Simulation summary

crystal  symmetry  case  functional  remark  volume [Å^3/atom]
Ir4In3Pb3 intermetallic  #13  2 + 2 superlattice  HSE06  -  20.5
TaNbCo3Ru  P2/m  1 + 1 superlattice  PET-OMat-S (machine-learned potential)  -  13.4
strontium iron copper oxide (Sr2FeCuO4)  #12  2 + 2 superlattice  MACE-MPA-0 (machine-learned potential)  not the ground state; doubtful: it relaxed to a cell whose proportions differ from the given one's by over 8%  15.1
Ba2AgAuIn intermetallic  #59  2 + 2 superlattice  PET-MAD-S 1.6 (machine-learned potential)  -  31.3
KNaNbCl2Br4  C2/m  2 + 2 superlattice  SevenNet-0 (machine-learned potential)  -  32.5
SrMg2Sn2  I4/mmm  -  PBEsol  -  27.5
BeMgCdSSe2  Pmm2  1 + 1 superlattice  r²SCAN  -  22.6
tin telluride (Sn3Te)  #123  -  PBEsol  -  29.2